Calculated properties

At the effective-mass theory with HSE06 parameters and dopant level, in ionisation statistics level, Si with 1×10¹³ cm⁻³ Ga at +0.45% strain shows a freezeout temperature of 51.1 K.